| compound | space group | method | result | measured |
|---|---|---|---|---|
| double perovskite BiLaSr₂O₆ | - | DFT-r2SCAN | crystal density 6.47 g/cc; energy relative to competing phases -16 meV atom⁻¹; cohesive energy per atom 5.28 eV/atom | - |
| AlBe₄AsSe₄ | R3m | r²SCAN+rVV10 | crystal density 4.11 g/cc; cohesive energy per atom 4.14 eV/atom | - |
| HgSrGeSe₄ | Ama2 | DFT-r2SCAN | crystal density 5.63 g/cc; energy relative to competing phases -14 meV atom⁻¹; cohesive energy per atom 3.24 eV/atom | density 5.814 g/cm³ (orthorhombic, 153 K, calculated from the unit cell) |
| Cs₃BP₂ | C2/c | r²SCAN+rVV10 | crystal density 3.62 g/cc; energy relative to competing phases -128 meV atom⁻¹; cohesive energy per atom 3.21 eV/atom | Cs3BP2 (monoclinic): density 3.548 g/cm³ (single crystal, X-ray density) |
| orthorhombic vanadium(V) oxide | Pmmn | DFT-r2SCAN | crystal density 3.39 g/cc; cohesive energy per atom 5.83 eV/atom | density 3.357 g/cm³, cohesive energy 5.68 eV per atom (atomization enthalpy at 298 K, from measured heats, thermochemical cycle) |
| MnF2 | P42/nmc | r²SCAN+U | crystal density 4.39 g/cc; energy relative to competing phases 25 meV atom⁻¹ | MnF2 (rutile, P42/mnm): density 3.924 g/cm³ (293 K, X-ray) |
| AlRbTe₂ | C2/c | DFT-r2SCAN | crystal density 3.87 g/cc; cohesive energy per atom 3.19 eV/atom | - |
| LiSb | P4/mmm | DFT-r2SCAN | crystal density 4.95 g/cc; energy relative to competing phases 47 meV atom⁻¹; cohesive energy per atom 2.51 eV/atom; D(E_F) 0.27 per eV per atom | - |
| ammonium chloride | P4̄3m | r²SCAN+rVV10 | crystal density 1.62 g/cc; cohesive energy per atom 3.28 eV/atom | NH4Cl (Pm-3m): density 1.536 g/cm³ (298 K); NH4Cl (solid, Pm-3m): cohesive energy 1780 kJ/mol (standard enthalpy of atomization) |
| UCr₂O₆ | P3̄1m | r²SCAN+U | crystal density 7.25 g/cc; energy relative to competing phases -18 meV atom⁻¹ | UCr2O6 (phase not stated): density 7.31 g/cm³ (calculated from X-ray cell, powder X-ray diffraction) |
| Pb₆IrSr₂ | Fm3̄m | DFT-r2SCAN | crystal density 9.74 g/cc; cohesive energy per atom 3.32 eV/atom; D(E_F) 0.798 per eV per atom | - |
| BaZn2P2 | I4/mmm | r²SCAN+rVV10 | crystal density 5.23 g/cc; energy relative to competing phases 26 meV atom⁻¹; cohesive energy per atom 3.36 eV/atom | - |
| CdHgSiTe₄ | I4̄ | r²SCAN+rVV10 | crystal density 6.28 g/cc; energy relative to competing phases 0 meV atom⁻¹; cohesive energy per atom 2.65 eV/atom | - |
| Sn₂Cu₄Ca | I4/mcm | DFT-r2SCAN | crystal density 7.08 g/cc; energy relative to competing phases 24 meV atom⁻¹; cohesive energy per atom 3.67 eV/atom; D(E_F) 0.28 per eV per atom | - |
| cesium monoantimonide | P2₁2₁2₁ | r²SCAN+rVV10 | crystal density 4.57 g/cc; energy relative to competing phases -45 meV atom⁻¹; cohesive energy per atom 2.41 eV/atom | density 4.58 g/cm³ (X-ray) |
| Cu₂BaSb₂ | I4/mmm | DFT-r2SCAN | crystal density 7.10 g/cc; energy relative to competing phases 9 meV atom⁻¹; cohesive energy per atom 3.52 eV/atom; D(E_F) 0.23 per eV per atom | - |